Computed values

Formula & Symmetry & System & Functional & Remark & Work function [eV] & measured \\
\hline
monoclinic Cu1 In2 & #12 & (010) slab, 7.1 Å slab & GGA-PBE & - & 4.10 & - \\
trigonal Te & P3221 & (10-11) surface, 14.8 Å film & LDA & - & 4.80 & Te (P3121): work function = 4.7 eV (contact potential) \\
monoclinic Fe1 Nb1 Se4 & #8 & sheet, 5 ML & LDA & doubtful & 5.00 & - \\
GeC & R-3m & (11-20) surface, 16.3 Å film & LDA & - & 4.71 & - \\
hexagonal Ni3 Sn1 & #194 & (0001) slab, 10.5 Å slab & RPBE & - & 4.54 & - \\
Ga2 Ir1 Li1 & - & (110) film, thickness ≈ 8 Å, Mg substituted for the outermost Li & RPBE & - & 3.73 & - \\
Be1 Ni1 & - & (110) film, thickness ≈ 11 Å, Ti substituted for the outermost Be & PBE+SOC & - & 2.63 & - \\
orthorhombic Ni2 Pd1 Pt1 & #47 & (110) slab, 6.5 Å slab & GGA-PBE & - & 5.15 & - \\
B2 CuZn & - & (110) slab, 10.3 Å slab & GGA-PBEsol & - & 4.78 & - \\
Ca1 Cd3 & - & (111) film, thickness ≈ 13 Å, Y substituted for the outermost Ca & GGA-PBEsol & - & 3.53 & - \\
FeCoPd2 & Pmmm & (110) surface, 8.7 Å film & LDA & - & 5.26 & - \\
NiSe & - & (11-20) film, about 10 Å thick, with Te for the outermost Se & PBE+D2 & - & 4.52 & - \\